DFT results

Formula & System & Functional & Remark & Substitution energy of Cl for Ru (Cl referenced to gas-phase HCl minus ½ H2, Ru to solid Ru) [eV] & Energy change on moving the impurity to this site from an equivalent site 4.2 Å below the surface [eV] \\
\hline
Cl substituting for one Ru atom in the first layer of the Ru(0001) surface & Cl relaxes off the site & r2SCAN+rVV10 on rescaled rev-vdW-DF2 geometries & the same calculation in rev-vdW-DF2 missed its lab check on pure metals & -0.31 & -4.84 \\